Computed values

crystal & theory & remark & TO(Γ) frequency [1/cm] \\
\hline
β-Nb3Br8 & revPBE & it relaxed far from the starting structure; the highest polar mode's & 287 \\